## CsRbSn₄Br₁₀ [#97]
SevenNet-0+D3(BJ) (machine-learned potential) results
bulk modulus B0: 13 GPa

## Li₃Lu₃Se₅S [#8]
DFT-PBEsol results
bulk modulus B0: 48 GPa

## Mg2ZnAl3Sb3Te3 [Cm]
DFT-PBEsol results
bulk modulus B0: 46 GPa

## YZnPS [#166]
rVV10 results
bulk modulus B0: 45 GPa

## VCr₅Mo [#11]
MACE-MPA-0 (machine-learned potential) results
bulk modulus B0: 252 GPa

## Zr₅AgSn₃ [#193]
hybrid DFT (HSE06) results
bulk modulus B0: 118 GPa

## Cu3AgAl3 [P1]
DFT (r2SCAN) results
bulk modulus B0: 124 GPa

## MgLuScB6 [P-6m2]
DFT (r2SCAN) results
bulk modulus B0: 176 GPa

## Al2GeO5 [Cmcm]
DFT-PBEsol results
bulk modulus B0: 204 GPa

## CsNa2Bi [P-3m1]
PET-OMAD-S (machine-learned potential) results
bulk modulus B0: 12 GPa

## Ti6V6Cr2Cu [Fmmm]
MACE-MPA-0 (machine-learned potential) results
bulk modulus B0: 124 GPa

## Rb₂KCu₃As₂ [#166]
DFT (r2SCAN) results
bulk modulus B0: 25 GPa

## NaLiMn3Te4 [Cm]
PET-OMat-S (machine-learned potential) results
bulk modulus B0: 19 GPa

## VTaC₂ [#12]
DFT-PBEsol results
bulk modulus B0: 324 GPa

## Ca₂V₂O₇ [#12]
DFT (r2SCAN) results
bulk modulus B0: 79 GPa

## LiRhS₂ [#164]
MACE-MPA-0 (machine-learned potential) results
bulk modulus B0: 71 GPa